DFT results

We ran r2SCAN+rVV10 with HSE06 band edges on the v(As) defect in monoclinic BiAsSe3 (P21/m, No. 11) (remark: By its imaginary polar vibration the perfect crystal would distort at 0 K, and these numbers are for the undistorted form) and found that its transition level (3-/+) above E_v is 0.24 eV and its transition level (3-/+) below E_c is 0.50 eV.